At the r2SCAN+D3(BJ)-ATM level, KYS2 (R-3m) (+1% biaxial strain in the (11-20) plane) shows a static permittivity of 11. At the GGA-PBEsol level, BaSr2Tl3S3Cl3 (Cm) (-2% biaxial strain in the (001) plane) shows a static permittivity of 10.